Formula  Space group  Theory  Result
K$_2$U$_2$TiTe$_6$  C2/m, No. 12  r²SCAN+rVV10  electronic DOS at the Fermi energy 0.32 per eV per atom
La$_5$Pt$_2$Sn  I4/mcm, No. 140  r2SCAN meta-GGA  cell volume per atom 30.0 Å³/atom
Mg$_3$Ni$_2$Ge$_3$  Cmcm, No. 63  r2SCAN meta-GGA  ε$_1$ at 633 nm -3.1; imaginary relative permittivity (2nk) at 633 nm 18
Tl3YSc2Te6  C2/m  r²SCAN+rVV10  V$_{zz}$(Y) -0.44 ×10²¹ V/m²; EFG asymmetry parameter η at the Y site 0.39; V$_{zz}$(Sc) -0.47 ×10²¹ V/m²; EFG asymmetry parameter η at the Sc site 0.44; magnitude of C$_Q$(Sc) 2.48 MHz; frequency of the uppermost Sc NQR line 0.521 MHz
Sn$_4$SiS$_6$  Cc, No. 9  HSE06 hybrid DFT  calculated E$_g$ 1.93 eV
Rb$_2$PbSnO$_4$  Pmn2$_1$, No. 31  r2SCAN meta-GGA  m$_e$* 0.77 m_e
C$_{12}$H$_{12}$CoN$_{10}$O$_{10}$S$_2$  P$\bar{1}$, No. 2  r²SCAN+rVV10 shifted to the HSE06 gap  photon energy at which the direct absorption coefficient reaches 1 μm⁻¹ 5.38 eV; calculated absorption edge offset above E$_g$ 1.14 eV; photon energy at which the direct absorption coefficient reaches 10 μm⁻¹ 6.70 eV; α at 589 nm (direct transitions only) 0.00 per μm; ideal solar cell efficiency for a 0.5 μm thick absorber with direct absorption only 0.0 %
TiBr$_4$  P2$_1$/c, No. 14  r²SCAN+SOC  magnitude of the valence-band spin splitting 0.00 meV; valence-band spin-splitting coefficient α 0.00 eV Å; conduction-band spin splitting Δ$_c$ 0.00 meV; spin-splitting parameter α of the conduction band 0.00 eV Å
Sr$_3$Rh$_3$P  C2/m, No. 12  HSE06 hybrid DFT  calculated E$_g$ 0.00 eV
Ca2MgNi4P3  P-4m2  r2SCAN meta-GGA  absorption cross section per particle volume (C$_{abs}$/V) for a small sphere immersed in water, 400 to 700 nm 25 μm²/μm³; absorption cross section per particle volume (C$_{abs}$/V) for a small sphere immersed in water, 700 to 1350 nm 7.8 μm²/μm³
NaAg$_2$PO$_4$  I$\bar{4}$2m, No. 121  r²SCAN shifted to the HSE06 gap  calculated absorption edge offset above E$_g$ 1.67 eV; photon energy at which the direct absorption coefficient reaches 10 μm⁻¹ 5.19 eV; α at 589 nm (direct transitions only) 0.00 per μm; ideal solar cell efficiency for a 0.5 μm thick absorber with direct absorption only 0.7 %
VPd$_5$Ag$_2$  I4/mmm, No. 139  r2SCAN meta-GGA  distance between nearest palladium atoms 2.70 Å; closest V–Pd contact distance 2.70 Å; distance between nearest silver atoms 2.81 Å
AgAu$_2$F$_{12}$  P$\bar{1}$, No. 2  r²SCAN+rVV10  single-crystal elastic constant C44 10.0 GPa; single-crystal elastic constant C55 13.2 GPa; single-crystal elastic constant C66 8.0 GPa; single-crystal elastic constant C14 -2.4 GPa; single-crystal elastic constant C15 0.3 GPa; single-crystal elastic constant C16 0.7 GPa
RbSrCo$_2$Br$_8$  P$\bar{1}$, No. 2  r²SCAN+U+rVV10 shifted to the HSE06 gap  n(589 nm) at 37° from c 1.62; 589 nm refractive index along an indicatrix axis inclined at 11° to b 1.75; n(589 nm) at 41° from the a axis 2.13
C$_{13}$H$_{10}$INO$_4$  P$\bar{1}$, No. 2  r²SCAN+rVV10  cell volume per atom 10.5 Å³/atom
C15b Laves phase CaMgNi$_4$  -  r2SCAN meta-GGA  absorption cross section per particle volume (C$_{abs}$/V) for a small sphere immersed in water, 400 to 700 nm 24 μm²/μm³; absorption cross section per particle volume (C$_{abs}$/V) for a small sphere immersed in water, 700 to 1350 nm 4.4 μm²/μm³
Pd$_8$Zn$_2$S  Immm, No. 71  r2SCAN meta-GGA  product of resistivity and electron mean free path along the least favourable axis 18.3 ×10⁻¹⁶ Ω m²
LaNi$_2$GeAs  P4/nmm, No. 129  r2SCAN meta-GGA  electronic DOS at the Fermi energy 0.48 per eV per atom
RbZnO  Immm, No. 71  r²SCAN+rVV10  E$_{hull}$ 53 meV/atom; cohesive energy per atom 2.98 eV/atom; density 3.79 g cm⁻³
MnSn$_5$Se$_6$  C2/m, No. 12  r²SCAN+rVV10  m$_h$* (4° from c) 0.18 m_e; effective mass of holes at 4° to the bc-plane normal 0.31 m_e; hole effective mass along the b axis 0.33 m_e
Au3Bi5Sb  P31m  r²SCAN+rVV10  perceptual lightness L* 93; a* coordinate in CIELAB color space -1; yellowness (b*) 0.00; metric chroma C*$_{ab}$ 1
Mg$_2$Pd$_2$AgZn$_5$  P4/mbm, No. 127  r2SCAN meta-GGA  interband ε$_2$ at 3 eV 6.5; interband ε$_2$ at 5 eV 4.1
ScPSe$_3$  R$\bar{3}$, No. 148  r²SCAN+rVV10  V$_{zz}$(Sc) -0.21 ×10²¹ V/m²; EFG asymmetry parameter η at the Sc site 0.00; magnitude of C$_Q$(Sc) 1.14 MHz; frequency of the uppermost Sc NQR line 0.245 MHz; V$_{zz}$(P) -3.41 ×10²¹ V/m²; EFG asymmetry parameter η at the P site 0.00
K$_2$NaPO$_4$  I$\bar{4}$, No. 82  r2SCAN meta-GGA  r2SCAN E$_g$ w/o SOC 4.86 eV
RhIrCuGa  F$\bar{4}$3m, No. 216  r2SCAN meta-GGA  ε$_1$ at 633 nm -0.98; imaginary relative permittivity (2nk) at 633 nm 18
Na2SrPuSe4  P2/m, monoclinic  r²SCAN+rVV10  closest Pu–Se contact distance 2.80 Å; closest Na–Se contact distance 2.94 Å; closest Sr–Se contact distance 3.04 Å
ScHf$_2$Zn  I4/mmm, No. 139  r2SCAN meta-GGA  perceptual lightness L* 77; a* coordinate in CIELAB color space -2; yellowness (b*) 5; metric chroma C*$_{ab}$ 5
V5Mo4Cr  P4/mmm  r2SCAN meta-GGA  interband ε$_2$ at 0.5 eV 88; interband ε$_2$ at 0.75 eV 42; interband ε$_2$ at 1 eV 30; interband ε$_2$ at 1.25 eV 34; interband ε$_2$ at 1.5 eV 30; interband ε$_2$ at 2 eV 28
Fe4RhIr3  Pmmm  r2SCAN meta-GGA  cell volume per atom 13.3 Å³/atom
ZrCu2Zn3  P6/mmm  r2SCAN meta-GGA  cell volume per atom 14.5 Å³/atom
La5RuTe2  Pbam  r²SCAN+rVV10  E$_f$ -1.05 eV/atom
Sc$_8$OsAg$_2$  C2/m, No. 12  r2SCAN meta-GGA  interband ε$_2$ at 0.5 eV 47; interband ε$_2$ at 0.75 eV 45; interband ε$_2$ at 1 eV 33; interband ε$_2$ at 1.25 eV 25; interband ε$_2$ at 1.5 eV 21; interband ε$_2$ at 2 eV 16